Simulation summary

At the DFT (r2SCAN) level, Ru (space group Fm-3m, no. 225) (uniaxial tension along [111] superimposed on a constant hydrostatic tensile stress of 2 GPa, other stress components relaxed, stress and strain relative to the hydrostatic state) (remark: not checked against measurements; in r2SCAN an instability sets in before the peak) shows an ideal tensile strength (ITS, first local maximum in true stress) of 50.3 GPa and a critical engineering strain εc at peak tensile stress of 17.5 %.

At the DFT-PBEsol level, fcc Cu Σ5(210)[001] STGB (Al on a host site at the boundary) (aluminum at an areal density of one atom per 0.14 nm² of interface, tensile loading normal to the interface at 0 K, no transverse strain allowed, 30-site bicrystal with a minimum width of 3.6 Å and interfaces 12 Å apart) (remark: not checked against measurements; usually a few % past an instability) shows an ideal tensile strength (maximum normal stress) of 20.1 GPa.